Task: estimate the r2SCAN result for BeCd$_{4}$STe$_{4}$ in Imm2 (remark: doubtful: the cell and its end members may not have kept one structure).
Answer: energy of mixing from Be5STe4 and Cd5STe4 in the Imm2 structure 59.40 meV/atom